{"compound": "Nd-substituted CaTiO₃ perovskite (2 Nd replacing Ca, 1 Ca vacancy, 8-f.u. cell)", "system": "lowest arrangement found, stress-free, space group Pmm2, pseudocubic axes a ≤ b ≤ c, single domain at 0 K and fixed strain", "method": "r2SCAN+rVV10 with PBEsol's Born charges and ε∞", "remark": "this method missed its lab check; the perovskite cell's tilts and polarity may come from its cation order; the cell is polar, so this may be a frozen ferroelectric's response; r2SCAN+rVV10 overestimates undoped CaTiO3's permittivity", "permittivity between fields of ±1 MV/cm (along a)": 129, "polarization induced by 1 MV/cm (along a) [μC/cm²]": 11.33, "energy density stored at 1 MV/cm (along a) [J/cm³]": 5.05}
{"compound": "perovskite BaTiO3 with 4 Sr for Ba and 4 Zr for Ti in 8 formula units", "system": "one quasi-random cell, stress-free, space group P1, pseudocubic axes a ≤ b ≤ c, single domain at 0 K and fixed strain", "method": "PBEsol", "remark": "the same calculation in r2SCAN+rVV10 missed its lab check; the cell is polar, so this may be a frozen ferroelectric's response", "permittivity between fields of ±1 MV/cm (along a)": 74.4, "polarization induced by 1 MV/cm (along a, in the stiffer sense) [μC/cm²]": 5.74, "energy density stored at 1 MV/cm (along a, in the stiffer sense) [J/cm³]": 2.74, "polarization induced by 1 MV/cm (along a, in the softer sense) [μC/cm²]": 7.26, "energy density stored at 1 MV/cm (along a, in the softer sense) [J/cm³]": 3.78}
{"compound": "rutile TiO₂ supercell of 16 formula units containing 1 titanium vacancy and 4 Sb substituting for Ti", "system": "lowest arrangement found, stress-free, space group C2/m, the ideal rutile cell's axes a ≤ b, single domain at 0 K and fixed strain", "method": "LDA", "remark": "the same calculation in r2SCAN+rVV10 missed its lab check; the rutile cell can't hold a distortion that may lower it; undoped rutile TiO2 comes out much too soft", "permittivity between fields of ±1 MV/cm (along b)": 74.5, "polarization induced by 1 MV/cm (along b) [μC/cm²]": 6.51, "energy density stored at 1 MV/cm (along b) [J/cm³]": 3.05}
{"compound": "anatase-phase TiO₂ with phosphorus substituting for 4 of the titanium atoms and 1 titanium vacancy in 16 formula units", "system": "lowest arrangement found, stress-free, space group P1, the ideal anatase cell's axes a ≤ b, single domain at 0 K and fixed strain", "method": "PBEsol", "remark": "the same calculation in r2SCAN+rVV10 missed its lab check", "permittivity between fields of ±1 MV/cm (along a)": 33.7, "polarization induced by 1 MV/cm (along a, in the stiffer sense) [μC/cm²]": 2.77, "energy density stored at 1 MV/cm (along a, in the stiffer sense) [J/cm³]": 1.33, "polarization induced by 1 MV/cm (along a, in the softer sense) [μC/cm²]": 3.03, "energy density stored at 1 MV/cm (along a, in the softer sense) [J/cm³]": 1.49}
{"compound": "rutile TiO2 with 1 Nd for Ti and 1 Ta for Ti in 16 formula units", "system": "lowest arrangement found, stress-free, space group Cm, the ideal rutile cell's axes a ≤ b, single domain at 0 K and fixed strain", "method": "PBEsol", "remark": "the same calculation in r2SCAN+rVV10 missed its lab check; the rutile cell is partly reconstructed; the rutile cell can't hold a distortion that may lower it; the cell is polar, so this may be a frozen ferroelectric's response; undoped rutile TiO2 comes out much too soft", "permittivity between fields of ±1 MV/cm (along b)": 252, "polarization induced by 1 MV/cm (along b, in the stiffer sense) [μC/cm²]": 18.68, "energy density stored at 1 MV/cm (along b, in the stiffer sense) [J/cm³]": 9.74, "polarization induced by 1 MV/cm (along b, in the softer sense) [μC/cm²]": 25.82, "energy density stored at 1 MV/cm (along b, in the softer sense) [J/cm³]": 14.93}
{"compound": "perovskite cell of 8 BaZrO₃ units with 6 of its zirconium atoms replaced by hafnium", "system": "one quasi-random cell, stress-free, space group Pmma, pseudocubic axes a ≤ b ≤ c, single domain at 0 K and fixed strain", "method": "LDA", "remark": "not checked against measurements; its symmetry isn't settled", "permittivity between fields of ±1 MV/cm (along a)": 42.3, "polarization induced by 1 MV/cm (along a) [μC/cm²]": 3.66, "energy density stored at 1 MV/cm (along a) [J/cm³]": 1.81}
{"compound": "2 Nb_Mg + 6 Li_Mg in 16-formula-unit rock-salt MgO", "system": "lowest arrangement found, stress-free, space group Fmmm, pseudocubic axes a ≤ b ≤ c, single domain at 0 K and fixed strain", "method": "LDA", "remark": "not checked against measurements; r2SCAN+rVV10 misses the rise in permittivity seen in real (Be,Mg)O films", "permittivity between fields of ±1 MV/cm (along c)": 15.0, "polarization induced by 1 MV/cm (along c) [μC/cm²]": 1.24, "energy density stored at 1 MV/cm (along c) [J/cm³]": 0.62}
{"compound": "anatase-type TiO₂ containing 1 oxygen vacancy and 2 Ti-site Ga for every 24 formula units", "system": "lowest arrangement found, stress-free, space group Pm, the ideal anatase cell's axes a ≤ b, single domain at 0 K and fixed strain", "method": "r2SCAN+rVV10 with PBEsol's Born charges and ε∞", "remark": "this method missed its lab check", "permittivity between fields of ±1 MV/cm (along b)": 51.7, "polarization induced by 1 MV/cm (along b, in the stiffer sense) [μC/cm²]": 4.49, "energy density stored at 1 MV/cm (along b, in the stiffer sense) [J/cm³]": 2.24, "polarization induced by 1 MV/cm (along b, in the softer sense) [μC/cm²]": 4.50, "energy density stored at 1 MV/cm (along b, in the softer sense) [J/cm³]": 2.24}